Simulation summary

| compound | symmetry | method | result |
|---|---|---|---|
| Ag2P2O7 | C2/m, #12 | DFT-r2SCAN | elastic constant (C46) 21.0 GPa |
| MgNi2IrC | P4/mmm | DFT-r2SCAN | states at Fermi level with spin-orbit coupling 0.33 per eV per atom; cohesive energy with spin-orbit coupling 5.09 eV/atom |